{"formula": "wurtzite AlN", "sg": "P63mc", "case": "Y on Al's site", "xc": "r2SCAN with HSE06 band edges + a polaron self-interaction correction", "ZPL energy for electron capture by the +1 charge state [eV]": 5.12, "Franck–Condon shift for electron capture at charge +1 [eV]": 0.66, "average vibrational quantum for electron capture by a centre of charge +1 [meV]": 73, "Huang–Rhys factor (lower bound) for electron capture in the +1 charge state": 9.1, "classical activation energy for non-radiative electron capture by a centre of charge +1 [eV]": 7.56, "PL FWHM (300 K, electron capture, initial charge +1) [eV]": 0.55}
{"formula": "amorphous form of InGaZnO4", "case": "Zn atom (bonded to 4 O; 2.42 Å from the defect) at an O vacancy holding two H (charge +2; as one H on metal and a hydroxyl; the missing O was bonded to 1 Ga and 3 Zn; nearest metals Zn at 1.8 Å, Zn at 1.9 Å, Zn at 2.7 Å, Ga at 3.1 Å and In at 3.4 Å)", "xc": "r²SCAN", "remark": "not checked against measurements; a learned potential made the glass; without the cell's charged background, about 0.2 eV higher per unit of positive charge; with the core hole its sign may differ", "initial-state Zn 1s binding energy relative to the average for zinc in the defect-free film [eV]": 0.19, "ΔEB(Zn 1s, initial state) with respect to the same site in the defect-free cell [eV]": 0.23}
{"formula": "hydroxylated monoclinic ZrO2(-111), with 4.5 bridging OH per nm²", "case": "tetrakis(dimethylamido)hafnium adsorbed on a full inhibitor layer of butylphosphonic acid (bound by BuPO3H2 + OH* → PC4H10O3* + H2O; 4.5 per nm²), 1.33 nm² cell", "xc": "optB88-vdW//r2SCAN+rVV10", "remark": "not checked against measurements; the reference layer relaxed to a lower form", "non-dissociative adsorption energy (negative if bound) [eV]": -1.00}
{"formula": "uncovered Ru(0001) surface", "case": "reaction MoCl5 → MoCl4* + Cl* (dissociative adsorption), surface cell area 1.01 nm²", "xc": "transition-state theory on rev-vdW-DF2//r2SCAN+rVV10", "remark": "r2SCAN+rVV10 missed its lab check on barriers", "log10 k_ads→TS (k in s⁻¹) at 100 °C": 10.9, "log10 k_ads→TS (k in s⁻¹) at 200 °C": 11.4, "log10 k_ads→TS (k in s⁻¹) at 300 °C": 11.6, "log10 k_ads→TS (k in s⁻¹) at 400 °C": 11.8}
{"formula": "In-doped 4H-SiC (P6₃mc, 3.0×10²¹ cm⁻³, 6.25% of C sites substituted)", "case": "periodic supercell, dopant charge state q = 0, h site next to 4 Si, undoped r2SCAN cell parameters, site point group 3m, SOC not included", "xc": "TASK on r2SCAN geometries", "remark": "not checked against measurements; another form is close in energy, and other methods may prefer it", "calculated mean energy of the third-lowest majority-spin impurity band in the gap (above the valence band edge) [eV]": 2.65, "calculated bottom of the third-lowest majority-spin impurity band in the gap (above the valence band edge) [eV]": 2.13, "calculated top of the third-lowest majority-spin impurity band in the gap (above the valence band edge) [eV]": 3.46, "filling of the third-lowest majority-spin impurity band in the gap [%]": 56, "share on In of the third-lowest majority-spin impurity band in the gap [%]": 31, "share on In's neighbors of the third-lowest majority-spin impurity band in the gap [%]": 26}
{"formula": "MFM capacitor of tetragonal (P4mm) BaTiO3 (001) with its Ni-terminated NiAl(001) top and bottom electrodes shorted", "case": "17 cation-containing layers, BaO facing the electrodes, NiAl of CsCl type strained into registry with the film, atomically abrupt, monodomain", "xc": "spin-polarized r2SCAN+rVV10 on geometries relaxed without spin", "remark": "the same calculation in HSE06 missed its lab check", "electron SBH at the interface on the tail side of the polarization vector [eV]": 0.71, "EC − EF at the interface that the polarisation points towards [eV]": 0.45, "Φp (P pointing away from the interface) [eV]": 1.51, "hole barrier Φh at the interface with positive bound polarization charge [eV]": 1.77}
{"formula": "conversion of aqueous [Ca(H2O)9]²⁺ to [Ca(C5H7O2)(H2O)5]⁺ with uptake of one C5H7O2⁻ and loss of 4 H2O", "case": "ligand, in any protonation state: acetylacetonate", "xc": "LC-ωPBE-D3(BJ)/SMD//B3LYP-D4 with no outer waters", "remark": "the same calculation in ωB97M-V/SMD missed its lab check; the method's mean absolute error on like measurements is 8.8 log units", "log10 K_assoc at T = 25 °C": 15.2}
{"formula": "SrPd2Bi2", "sg": "P4/nmm", "case": "r2SCAN structure", "xc": "r2SCAN + Boltzmann transport with a constant mean free path", "remark": "not checked against measurements; without dispersion, so weakly bound layers or chains may lie too far apart", "three-axis average of the transverse orbital MR at a field-mean free path product of 100 T nm [%]": 3.4, "three-axis average of the transverse orbital MR at a field-mean free path product of 1000 T nm [%]": 75, "orbital Δρ/ρ (B ∥ I, three-axis average, Bℓ = 100 T nm) [%]": 1.3, "orbital Δρ/ρ (B ∥ I, three-axis average, Bℓ = 1000 T nm) [%]": 16}
{"formula": "Si(100)-(2×1):H with one H on each dimer atom", "case": "etch step (*Ge)2(*SiH)SiH + HCl(g) → (*Ge)2SiHCl + *SiH2 (HCl breaking the Si-Si dimer bond; Ge in place of two of the site's Si neighbours), surface unit cell of 1.18 nm²", "xc": "transition-state theory on r2SCAN+rVV10", "remark": "this method missed its lab check on barriers", "log10(rate/s⁻¹) per free site, from the gas at 1 Torr and 25 °C": -16.3, "log10(rate/s⁻¹) per free site, from the gas at 1 Torr and 250 °C": -7.9, "log10(rate/s⁻¹) per free site, from the gas at 1 Torr and 600 °C": -3.4, "log10 k_ads→TS (s⁻¹) at 25 °C, adsorbed state as reactant": -9.6}
{"formula": "(0001) face of beta-Si3N4 bearing 6.0 NH2 and 6.0 NH species per square nanometre", "case": "O atom (in O2; bonded to O) of reacted O3 (split into O2 (on Si) and H2NO (with NH2 from the slab, with no bond to the surface)), at a coverage of 0.67/nm²", "xc": "r2SCAN+rVV10", "remark": "other products may be lower", "d(O–O) [Å]": 1.39, "vertical position with respect to the top non-H surface atom prior to adsorption [Å]": 1.0}
{"formula": "SeF4 + F⁻ channel of DEA to gaseous SeF5", "xc": "CCSD(T)//ωB97X-D3(BJ)", "remark": "not checked against measurements", "thermochemical threshold at 0 K [eV]": -2.14}
{"formula": "CH3-functionalized α-cristobalite SiO2(101) with 4.9 Si–CH3 sites/nm²", "case": "surface Si atom (bonded to 3 O, and to N of the adsorbate; 2.1 Å below the adsorbate-free surface's top heavy atom) beside reacted Sn(NMe2)4 (split into C7H21N3Sn (with CH3 from the slab, with no bond to the surface) and C2H6N (on Si)), at a coverage of 0.61/nm²", "xc": "r2SCAN on r2SCAN+rVV10 geometries", "remark": "other products may be lower", "ground-state Bader charge of Si [e]": 3.20, "Bader charge on Si in the core-hole state, including the charge of the hole [e]": 3.40}
{"formula": "antipolar orthorhombic (Pbca) HfO2 with La on 6.25% of the cation sites and compensating vacancies on 1.56% of the O sites, with the dopants filling adjacent cation planes in turn, normal to the polar phase's c axis", "case": "Hf30La2O63 supercell, cell shape and volume relaxed to zero stress", "xc": "r2SCAN+rVV10", "remark": "not checked against measurements", "calculated Eg (counting any defect levels) [eV]": 3.79}
{"formula": "bare W(110) slab", "case": "reaction HfCp(OMe)3 → C8H13HfO3* + H* (by C-H scission; HfCp(OMe)3 = (cyclopentadienyl)trimethoxohafnium) at a full inhibitor layer of butanethiol (bound by BuSH → C4H9* + S* + ½ H2; 2.7 per nm²), less one molecule per cell,, 1.48 nm² surface unit cell", "xc": "r2SCAN+rVV10", "partial charge of the reacting C atom at the transition state from Bader analysis [e]": -0.35, "partial charge of the reacting H atom at the transition state from Bader analysis [e]": -0.04}
{"formula": "0.5 ML O(3-fold hollow)/Mo(110)-(2×1)", "case": "surface Mo atom (bonded to 2 O and 10 Mo, and to C of the adsorbate; 1.2 Å below the adsorbate-free surface's top heavy atom) beside intact adsorbed CO, at a coverage of 0.89/nm²", "xc": "RPBE ΔSCF on r2SCAN+rVV10 geometries", "Mo 3d5/2 BE (vs. EF, one-point calibration to experiment) [eV]": 228.17, "Mo 3d5/2 binding energy shift relative to the substrate peak [eV]": 0.27}
{"formula": "MoF5(NH2) → MoF5 + NH2 (gas phase)", "xc": "B2GP-PLYP-D3(BJ)//ωB97X-D3(BJ)", "remark": "not checked against measurements", "D_0 [eV]": 2.33}
{"formula": "amorphous In-Ga-Zn oxide (In:Ga:Zn = 5:1:6)", "case": "O atom (neighbours Ga at 1.86 Å (which has 4 O), Zn at 1.99 Å (4 O), Zn at 2.00 Å (5 O), In at 2.42 Å (6 O); 2.08 Å from the defect) at an O vacancy (charge +2; the missing O was bonded to 2 In and 2 Zn; nearest metals Zn at 2.3 Å, In at 2.4 Å, Zn at 2.5 Å, In at 2.6 Å and Zn at 3.0 Å)", "xc": "r2SCAN with half a core hole", "remark": "such values missed their lab check; a learned potential made the glass", "oxygen K-edge absorption threshold shift ΔE relative to the same atom in the absence of the defect [eV]": -0.04, "O K-edge NEXAFS centroid shift referenced to the same atom without the defect [eV]": 0.10}
{"formula": "CoAl", "sg": "Pm-3m", "case": "B migration by the interstitial mechanism, at the highest saddle for diffusion in three dimensions, B next to 4 Co and 2 Al", "xc": "r²SCAN", "remark": "run without spin, though r2SCAN would give the crystal moments", "partial charge on boron from Bader analysis [e]": -1.21, "Bader atomic volume of boron [Å^3]": 9.9}
{"formula": "gaseous butylphosphonic acid (BuPO3H2)", "case": "O atom (bonded to H and P; one of 2 alike), isolated gas-phase molecule", "xc": "r2SCAN+rVV10", "O–H bond length [Å]": 0.96, "O–P bond length [Å]": 1.60}
{"formula": "tetragonal HfO2 in P42/nmc with La at 12.5% and Ti at 6.25% of the cation sites and O vacancies at 3.12% of the O sites for charge neutrality", "case": "zero pressure, one Hf26La4Ti2O62 SQS", "xc": "r²SCAN", "remark": "not checked against measurements; the tetragonal cell is distorted, and is tetragonal only on average", "ε∞ (mean)": 4.73}
{"formula": "gas-phase reaction AlCl2(NHMe) → AlHCl2 + HN=CH2", "xc": "transition-state theory on PBE0-D3(BJ)", "remark": "not checked against measurements; the saddle lies below the separated products", "lg(k∞/s⁻¹) at T = 200 °C": -5.5, "lg(k∞/s⁻¹) at T = 300 °C": -2.3, "lg(k∞/s⁻¹) at T = 400 °C": 0.0}
{"formula": "one F atom replacing one O atom in amorphous Ga-Zn oxide (Ga:Zn atomic ratio 1:5)", "case": "O site originally coordinated by two Ga (1.82, 1.84 Å) and one Zn (1.98 Å), Fermi level at the CBM, referenced to ½F2 and ½O2", "xc": "HSE06 (relaxed in HSE06)", "remark": "a learned potential made the glass; not checked against measurements; one site in one model; the ion has left its site, so it's more like an interstitial near a neutral vacancy", "formation energy in charge state -1 [eV]": 0.08}
{"formula": "monoclinic HfO2(-111) hydroxylated to 2.3 bridged and 2.3 terminal OH groups/nm²", "case": "Cl atom (bonded to Ta, and to Hf of the surface; Cl-Ta 2.48 Å, Cl-surface Hf 2.62 Å) of intact adsorbed TaCl5, at a coverage of 0.76/nm²", "xc": "PBEsol ΔSCF on r2SCAN+rVV10 geometries", "remark": "not checked against measurements; a bond of the surface opens", "Cl 2p3/2 XPS chemical shift with respect to the Cl atom of gas-phase TaCl5 that is bound to Ta and lies 2.27 Å from its non-hydrogen neighbour [eV]": -2.01}
{"formula": "gaseous SO2I2", "case": "name: diiododioxosulfur", "xc": "binary-encounter-Bethe (BEB) theory on Hartree-Fock orbitals with an ωB97M-V threshold", "remark": "not checked against measurements", "peak total electron-impact ionisation cross-section [Å²]": 13.9, "electron impact energy at maximum σ_ion [eV]": 70}
{"formula": "perovskite phase of KTaO3", "case": "(001) film at +1% biaxial strain, space group Amm2, pseudocubic axes a ≤ b, single domain at 0 K and fixed strain", "xc": "LDA", "remark": "the same calculation in r2SCAN+rVV10 missed its lab check; the cell is polar, so this may be a frozen ferroelectric's response; the soft mode is very sensitive to the pseudopotentials", "Tr(ε_static)/3": 221, "static dielectric constant εs normal to the film plane": 79.4, "εs along a": 286, "b-axis static dielectric constant": 297, "c-axis static dielectric constant": 79.4}
{"formula": "cubic GaAs", "sg": "F-43m, no. 216", "case": "Ge on As's site at the antiphase boundary on (110), after shear displacement parallel to the boundary plane, starting from the ideal structure, defect charge q = -1", "xc": "r2SCAN (VASP)", "remark": "not checked against measurements", "E_seg at the site nearest the fault plane, negative for binding [eV]": -0.349}
{"formula": "amorphous In-Zn oxide (In:Zn = 1:5)", "case": "O atom (bonded to 1 In and 3 Zn; 3.53 Å from the defect) at interstitial H (charge -1; as H on metal; nearest metals Zn at 1.7 Å, Zn at 1.9 Å, Zn at 2.3 Å, Zn at 2.6 Å and Zn at 3.1 Å)", "xc": "r²SCAN", "remark": "not checked against measurements; a learned potential made the glass; usually not the lowest form at this charge; without the cell's charged background, about 0.2 eV higher per unit of positive charge; with the core hole its sign may differ", "initial-state O 1s binding energy relative to the average for oxygen in the defect-free film [eV]": -0.24, "ΔEB(O 1s, initial state) with respect to the same site in the defect-free cell [eV]": -0.04}
{"formula": "(2×2) phase of fcc-site O on Ir(111) at 1/4 ML coverage", "case": "O atom (bonded to O, and to Ir of the surface) of intact adsorbed O3, at a coverage of 0.98/nm²", "xc": "r2SCAN ΔSCF on r2SCAN+rVV10 geometries", "remark": "not checked against measurements; at best metastable, as a reacted form is lower", "O 1s core-level shift (CLS) in binding energy from O bonded to O in the free O3 molecule, after addition of the adsorbate-free work function [eV]": -5.37, "O 1s core-level shift in the initial-state approximation (referenced to O bonded to O in gas-phase O3, with the pre-adsorption work function added) [eV]": -0.38, "final-state part of ΔBE(O 1s) vs. O bonded to O in O3(g) (work function Φ of the adsorbate-free surface added) [eV]": -4.99}
{"formula": "H-adsorbed Pt(111) (θ = 7.5 H/nm², initially adsorbate-free surface)", "case": "surface unit cell of 0.80 nm²", "xc": "rev-vdW-DF2//r2SCAN+rVV10", "remark": "r2SCAN+rVV10 missed its lab check on level shifts; r2SCAN+rVV10's magnetism here may be an artefact", "Φ [eV]": 5.62, "ΔΦ relative to the unmodified surface [eV]": -0.31}
{"formula": "Mg and Si co-doped wurtzite GaN (16.7% and 16.7% of cation sites, respectively)", "case": "0 GPa, one Ga32Mg8Si8N48 quasirandom supercell, lowest of the unconstrained ferroelectric switching paths found, 48 formula units", "xc": "HSE06 on r2SCAN+rVV10 geometries", "remark": "not checked against measurements", "activation barrier for ferroelectric switching [meV per formula unit]": 95.2}
{"formula": "the aqueous half-reaction [CrO2F2(H2O)] + H2O + 3 H⁺ + 3 e⁻ ⇌ [CrF2(OH)(H2O)3]", "xc": "r2SCAN-D4/SMD//B3LYP-D4 with 12 explicit outer waters", "remark": "the method's mean absolute error on like measurements is 0.30 V", "standard potential E° vs. SHE [V]": 1.34}
{"formula": "CO-for-Se substitution in a suspended 2H-MoSe2 monolayer", "xc": "r2SCAN+rVV10", "remark": "such values missed their lab check", "ε(-/2-) − Ev [eV]": 2.10, "Ec − ε(-/2-) [eV]": -0.53, "(-1/-2) charge transition level relative to the vacuum level [eV]": -3.48}